{"compound": "the aqueous cleavage of the Si-O bond of Si(OSi(OH)3)2F-OSi(OH)3 (a cluster model of SiO2) by OH⁻", "system": "3 further explicit waters, etchant at 1 mol/L, an alternative to the lowest path found, associative path", "method": "PBE0-D3(BJ)/SMD//B3LYP-D4", "remark": "this method missed its lab check", "Gibbs energy barrier at 25 °C (largest rise from the reactants or any minimum reached first) [kJ/mol]": 62.1}
{"compound": "gas-phase formation of Sn(CH3)2(OH)2 and CH4 from Sn(CH3)3(OH) and H2O by protonolysis", "method": "PW6B95-D3(BJ)//ωB97X-D3(BJ)", "reaction enthalpy at 298 K [kJ/mol]": -58.9}
{"compound": "theta-Al2O3", "system": "Hf–Hf complex (Hf_{Al}–Hf_{Al}), charge +1, spin 1/2, on the Al site with 6 O at a mean 1.93 Å and the Al site with 6 O at a mean 1.93 Å, about Cs symmetry, nucleus: Al with 6 O at 1.84 to 2.01 Å, 3.01 Å from the atom with the most spin, mean of 2 alike", "method": "r2SCAN on HSE06 geometries", "quadrupole coupling eQVzz/h of ²⁷Al [MHz]": -1.68, "net spin on the atom (in its Voronoi cell) [electrons]": 0.002}
{"compound": "In-Ga-Zn oxide (amorphous, 2:1:1 metal atomic ratio)", "system": "13 O atoms (those within 4 Å of the defect) at an O vacancy (charge +2; the missing O was bonded to 1 In and 2 Ga; nearest metals Ga at 1.7 Å, Ga at 2.2 Å, In at 2.3 Å, Zn at 3.1 Å and In at 3.3 Å)", "method": "r2SCAN", "remark": "not checked against measurements; a learned potential made the glass; includes a lasting rearrangement of the glass; without the cell's charged background, about 0.2 eV higher per unit of positive charge", "mean initial-state O 1s binding-energy shift (relative to the same atoms without the defect) [eV]": 0.24}